orthorhombic Ga2Os (space group Fddd, no. 70), neutral Ga-on-Os antisite defect (Ga_{Os}), 36-site supercell, μ_Ga at the Ga-rich limit / LAK (remark: doubtful: it includes the strain energy of another functional's geometry) / E_form: 3.30 eV
Cs2BaI4 (space group C2/m), neutral Ba vacancy, 28-atom cell, from the pure elements / DFT-PBEsol / E_form: 6.39 eV
tetragonal Ag8Ir (space group I4/mmm, no. 139), neutral missing Ag atom (v_{Ag}) (next to 11 Ag and 1 Ir), 27-site supercell, μ_Ir at the Ir-rich limit / PET-MAD-S 1.6 (machine-learned potential) / E_form: 1.25 eV
tetragonal Pd9Nb2Y (space group P4/mmm, no. 123), neutral missing Pd atom (v_{Pd}) (site 2 of 4), 24-atom host supercell, chemical potentials taken from the elemental phases / DFT (r2SCAN) / E_form: 1.97 eV